compound  symmetry  case  method  remark  result
Y5NiTe4  I4/m  -  GGA-PBEsol  -  mass per unit volume 6.244 g/cm^3; average nearest-neighbor distance ⟨dNN⟩ 2.837 Å; lattice parameter a 9.460 Å; unit-cell parameter c 6.025 Å; average nearest-neighbor distance at the 6-coordinate Te site 3.080 Å
Sc2MnCuC  P4/mmm  -  GGA-PBEsol  not the ground state  mass per unit volume 4.988 g/cm^3; average nearest-neighbor distance ⟨dNN⟩ 2.206 Å; lattice parameter a 4.474 Å; unit-cell parameter c 3.666 Å; average nearest-neighbor distance at the 12-coordinate Cu site 2.983 Å
HfTi2Cr2N5  R3m  R3m order with 10% unlike pairs  GGA-PBEsol  not the ground state  mass per unit volume 7.934 g/cm^3; average nearest-neighbor distance ⟨dNN⟩ 2.090 Å; lattice parameter a 3.014 Å; unit-cell parameter c 71.54 Å
V4Re3  I4/mmm  -  r²SCAN  -  mass per unit volume 13.15 g/cm^3; average nearest-neighbor distance ⟨dNN⟩ 2.600 Å; lattice parameter a 3.015 Å; unit-cell parameter c 21.18 Å; average distance from the Re site to its first coordination shell 2.761 Å
NbCo3NiAg  Cm  ordering with Cm symmetry, 42% of pairs unlike  GGA-PBEsol  -  mass per unit volume 9.918 g/cm^3; average nearest-neighbor distance ⟨dNN⟩ 2.469 Å; lattice parameter a 8.132 Å; lattice constant b 4.672 Å; unit-cell parameter c 8.155 Å; β (conventional cell) 109.4 °
Na2TiWN4  I-4  -  r²SCAN  -  mass per unit volume 4.700 g/cm^3; average nearest-neighbor distance ⟨dNN⟩ 2.019 Å; lattice parameter a 5.254 Å; unit-cell parameter c 8.542 Å; average nearest-neighbor distance at the 4-coordinate Na site 2.470 Å
NiGaF6  R-3  AFM, alternating (10-10) planes  GGA-PBEsol  -  mass per unit volume 4.512 g/cm^3; average nearest-neighbor distance ⟨dNN⟩ 1.847 Å
AgCd2AlSe4  I-42m  -  HSE  -  mass per unit volume 5.224 g/cm^3; average nearest-neighbor distance ⟨dNN⟩ 2.498 Å; lattice parameter a 6.082 Å; unit-cell parameter c 11.61 Å; average nearest-neighbor distance at the 4-coordinate Se site 2.599 Å